Simulation summary

At the LAK on r²SCAN geometries level, an O atom (bonded to 1 In, 1 Ga and 1 Zn at 1.86 to 2.13 Å) in a-InGaZnO4 at a low density of 4.75 g/cm³ (defect-free quenched configuration #5) (remark: such values missed their lab check; a learned potential made the glass) shows a ¹⁷O quadrupole coupling C_Q (eQV_zz/h) of 4.88 MHz.